DFT results

At the PBE force theorem level, sodium ferrite (NaFeO2) (#33) (transition: Néel) shows a Curie-Weiss temperature by the force theorem of -1968 K, a magnon bandwidth by the force theorem of 330 meV and a magnon speed by the force theorem of 99.3 km/s.
According to PBE force theorem, Pt5Co4Nb (#47) (transition: Curie) has a Curie-Weiss temperature by the force theorem of 978 K, a magnon bandwidth by the force theorem of 586 meV and a spin-wave stiffness by the force theorem of 494 meV Å².
At the PBE force theorem level, RhAgF6 (#2) (transition: Curie) shows a Curie-Weiss temperature by the force theorem of 91 K, a magnon bandwidth by the force theorem of 162 meV and a spin-wave stiffness by the force theorem of 64 meV Å².
According to PBE force theorem, cobalt metagermanate (CoGeO3) (#148) (transition: Néel) has a Curie-Weiss temperature by the force theorem of 221 K, a magnon bandwidth by the force theorem of 109 meV and a magnon speed by the force theorem of 6.7 km/s. In the lab, CoGeO3 (monoclinic, C2/c) shows a Curie-Weiss temperature of -14 K.